Calculations on monoclinic PbGeSiS6 (No. 3) with HSE06@PBE yield a calculated minimum vertical band gap of 1.004 eV. Calculations on CuInO2 (P3m1) with LDA yield a density of states within about 0.2 eV of the Fermi energy of 0.399 states/eV per atom and an average electron speed at the Fermi level of 1.968 10⁵ m/s.